{"compound": "Si2SeS", "space_group": "P1", "method": "PET-OMAD-S (machine-learned potential)", "remark": "doubtful: it includes the strain energy of another functional's geometry", "mixing enthalpy with respect to Cmc21 SiSe and Cmc21 SiS [meV atom⁻¹]": 0.773}
{"compound": "Si4SeS3", "space_group": "P1", "method": "HSE", "remark": "doubtful: it includes the strain energy of another functional's geometry", "mixing enthalpy with respect to Cmc21 SiSe and Cmc21 SiS [meV atom⁻¹]": 3.023}